According to GGA-PBEsol, the (101) surface plane of tetragonal Co2Ni3 intermetallic [No. 139] (film thickness 9.7 Å) has a work function of 4.6 eV.
At the LDA level, the (10-10) surface plane of hexagonal TaIrAl intermetallic [No. 189] (film thickness 19.3 Å) shows a work function of 4.5 eV.
According to GGA-PBEsol, the (10-11) surface plane of trigonal tin telluride SnTe2 [No. 164] (film thickness 9.3 Å) has a work function of 4.8 eV.
According to HSE, the (100) surface of Zr2Sn [P4/nmm] (10.2 Å film) has a work function of 3.8 eV.
According to r²SCAN, the (10-10) surface plane of trigonal Ba2Ag intermetallic [No. 164] (film thickness 4.1 Å) has a work function of 2.3 eV.
According to TM, a slab cut parallel to the (110) plane of La2AsSb (slab thickness ca. 9 Å, Miller indices {100} in the underlying cubic lattice, Lu substitution at the outermost La positions) (remark: doubtful) has a work function of 4.4 eV.
At the HSE level, a slab cut parallel to the (10-10) plane of titanium germanide Ti2Ge (thickness ~12 Å, Ni replacing the outermost Ti atoms) (remark: doubtful: this k-mesh is coarse for a metal) shows a work function of 5.1 eV.
At the optB86b-vdW level, a slab cut parallel to the (001) plane of AuSn4 intermetallic (thickness ~10 Å, In replacing the outermost Sn atoms) shows a work function of 4.0 eV.
According to r²SCAN, the (100) surface of SrIn8 [I4/mmm] (4.9 Å film) has a work function of 4.2 eV.
At the r2SCAN+D3(BJ) level, the (110) surface plane of orthorhombic Zr3GeO [No. 63] (film thickness 13.4 Å) shows a work function of 3.6 eV.
According to rMS-RPBEl, Va(Se)[0] (next to 3 Hf) in a sheet of hafnium tantalum selenide Hf2TaSe6 (27-atom supercell) (remark: doubtful) has a work function of 4.8 eV.
According to r2SCAN+SOC, the (010) surface plane of orthorhombic yttrium copper telluride Y2CuTe [No. 63] (film thickness 11.2 Å) has a work function of 3.7 eV.
At the HSE12s level, the (11-20) surface plane of hexagonal Sc2SbTe [No. 194] (film thickness 8.2 Å) shows a work function of 3.8 eV.
According to GGA-PBEsol, the (11-20) surface plane of trigonal NiCu5 intermetallic [No. 164] (film thickness 6.3 Å) has a work function of 4.6 eV.
According to r²SCAN, the (001) surface plane of orthorhombic Sc3GeS2 [No. 71] (film thickness 22.3 Å) has a work function of 2.6 eV.
At the optB88-vdW level, the (110) surface plane of orthorhombic ruthenium boride Ru3B [No. 63] (film thickness 5.3 Å) shows a work function of 4.7 eV.
At the GGA-PBEsol level, the (100) surface of TaCo4Ga3 [I4/mmm] (6.1 Å film) shows a work function of 4.9 eV.
According to r²SCAN, the (110) surface plane of tetragonal cobalt silicide Co8Si [No. 139] (film thickness 5.2 Å) has a work function of 4.4 eV.
At the HSE level, Ra substituting for La in a sheet of LaTlI (1 in 8) shows a work function of 4.4 eV.
According to GGA-PBEsol, the (11-20) surface plane of rhombohedral AgRu intermetallic [No. 166] (film thickness 5.4 Å) has a work function of 4.6 eV.
At the v2-sregTM level, the (110) surface plane of CsCl-type ThSb (film thickness 16.2 Å) shows a work function of 3.6 eV.
At the r²SCAN level, the (10-10) surface plane of hexagonal Mg3Y3RhPd2 intermetallic [No. 189] (film thickness 12.6 Å) shows a work function of 3.0 eV.
At the LDA+SOC level, the (110) surface of Y2TeSe [P4mm] (11.6 Å film) shows a work function of 3.3 eV.
At the GGA-PBEsol level, the (100) surface of TiCuGeSi [P4/nmm] (7.2 Å film) shows a work function of 4.6 eV.
According to r2SCAN+rVV10, the (100) surface plane of tetragonal CaRuSn intermetallic [No. 129] (film thickness 11.3 Å) has a work function of 3.7 eV.
At the r2SCAN+rVV10 level, the (100) surface plane of tetragonal CaPdAuGa2 intermetallic [No. 129] (film thickness 4.2 Å) shows a work function of 3.7 eV.
According to GGA-PBEsol, the (0001) surface plane of hexagonal VCo3 intermetallic [No. 194] (film thickness 12.0 Å) (remark: doubtful) has a work function of 5.2 eV.
According to GGA-PBEsol, the (101) surface plane of tetragonal YbPb intermetallic [No. 123] (film thickness 13.8 Å) has a work function of 3.5 eV.
At the r2SCAN+SOC level, the (100) surface plane of tetragonal TiTa intermetallic [No. 129] (film thickness 4.9 Å) shows a work function of 3.5 eV.
According to GGA-PBEsol, a (001) film of Ir2O2F3 (about 11 Å thick (on the ordered crystal's own axes), with Cl for the outermost F) has a work function of 6.2 eV.
According to r²SCAN, a slab cut parallel to the (100) plane of Mg4CuZn intermetallic (thickness ~13 Å, Cd replacing the outermost Mg atoms) has a work function of 4.0 eV.
According to r²SCAN, the (100) surface plane of orthorhombic SrMg2In6 intermetallic [No. 71] (film thickness 8.9 Å) has a work function of 3.8 eV.